Formula	Symmetry	Case	Functional	Result	experiment
KAs4O6Br	P6/mmm	on the lattice of KAs4O6Cl	r²SCAN0	calculated minimum direct band gap 5.626 eV	-
moissanite-6H (SiC)	-	biaxial ε∥ = +1%, (10-10) plane	DFT (PBEsol)	εs 10.7	unstrained SiC (6H, P63mc): static permittivity 9.7